First-principles data

crystal & symmetry & theory & remark & net magnetic moment μ [μB per atom] \\
\hline
Ni2MgYGe2 & P-3m1, No. 164 & DFT-PBEsol & - & 0.00 \\
MnAg3F7 & P4/mnc, No. 128 & r²SCAN+rVV10 & the magnetic order is undecided & 0.27 \\
WCu2O4 & P-1, No. 2 & DFT-r2SCAN & - & 0.00 \\
NaLiMn2Fe4P6O24 & P1, No. 1 & r²SCAN+U & - & 0.00 \\
PtOsSb6 & C2/m, No. 12 & r²SCAN+rVV10 & - & 0.00 \\
Zr8Cr8CoAg7S32 & Fmm2, No. 42 & DFT-r2SCAN & the magnetic order is undecided & 0.00 \\
Cs2WO8 & P21/c, No. 14 & r²SCAN+rVV10 & - & 0.00 \\
Sc4BSe3 & R-3m, No. 166 & DFT-r2SCAN & - & 0.00 \\
Bi8Ni8Pr7Sr & F-43m, No. 216 & DFT-HSE06 & 4f moments left out & 0.00 \\
Sr3In3Al & C2/m & r²SCAN+rVV10 & - & 0.00 \\
SnPt2Sb2Te & P21, No. 4 & DFT-r2SCAN & - & 0.00 \\
Y2Ba2O5 & C2/m, No. 12 & r²SCANh & - & 0.00 \\
ZrSc & P-6m2, No. 187 & DFT-r2SCAN & - & 0.14 \\
GaIn3Te4 & I-42m, No. 121 & r²SCAN+rVV10 & - & 0.00 \\
chalcopyrite AlAgSe2 & - & DFT-r2SCAN & - & 0.00 \\
Bi2Pb5S8 & Cmcm, No. 63 & DFT-r2SCAN & - & 0.00 \\
Cd2Cs2Te2S & C2/m, No. 12 & r²SCAN+rVV10 & - & 0.00 \\
Zn3CdTe4 & R3m, No. 160 & r²SCAN+rVV10 & - & 0.00 \\
BaCu8P4 & I4/m & DFT-r2SCAN & - & 0.00 \\
InLi2 & Cmcm, No. 63 & DFT-r2SCAN & - & 0.00 \\
Sb2Si3O9 & P63/m, No. 176 & r²SCAN+rVV10 & - & 0.00 \\
Sn2AgTe3 & Immm, No. 71 & r²SCAN+rVV10 & - & 0.00 \\
Hf3Sb & I-4, No. 82 & DFT-r2SCAN & - & 0.00 \\
Mn7Si3O14 & P21, No. 4 & DFT-r2SCAN & - & 0.00 \\